Calculated properties

KNaPH (P3m1)
functional: DFT (PBEsol)
min. optical phonon freq. at Γ (imag. as negative): 79.81 1/cm
average high-frequency dielectric constant: 5.008
direction-averaged n(0): 2.238

MgCN2 (R-3m), at 12 GPa
functional: DFT (LDA)
hole effective mass (harmonic mean over directions): 1.166 m_e

ordered Sc2In0.5Ga0.5 (Amm2)
functional: hybrid DFT (HSE06)
computed band-gap energy: 0.00 eV

Ca2In2S5 (P-3m1)
functional: r2SCAN+D3(BJ)
E_f: -1.58 eV/atom

magnesium titanium oxide Mg6TiO8 (Fm-3m)
functional: SevenNet-0 (machine-learned potential)
E_f: -2.78 eV/atom

NaBaAgSnS4 (I-4), at 2 GPa
functional: DFT (r2SCAN)
cell volume per atom: 24.7 Å³ per atom

barium tantalum oxide Ba2TaO4 (I4/mmm)
functional: hybrid DFT (HSE06)
C33: 194.3 GPa
C44: 39.05 GPa
Poisson's ratio (Hill): 0.305
vL (polycrystal): 4.893 km/s
polycrystalline transverse sound velocity: 2.590 km/s
Debye temperature derived from elastic moduli: 342.1 K

barium zirconium niobium oxide Ba2ZrNbO6 (Fm-3m), at 6 GPa
functional: SevenNet-0 (machine-learned potential)
cell volume per atom: 14.3 Å³ per atom

Y2C3N6 (C2/m)
functional: hybrid DFT (HSE06)
computed band-gap energy: 3.61 eV

ordered Cs0.5Rb0.5NaS (P4mm)
functional: DFT (PBEsol)
computed band-gap energy: 2.38 eV

Lu3InC2F4 (Cm)
functional: hybrid DFT (HSE06)
computed min. direct gap: 2.322 eV

Co8B3C (P422)
functional: hybrid DFT (HSE06)
remark: doubtful: it relaxed to a cell whose proportions differ from the given one's by over 8%; without LO-TO splitting
highest optical phonon frequency at Γ: 490 1/cm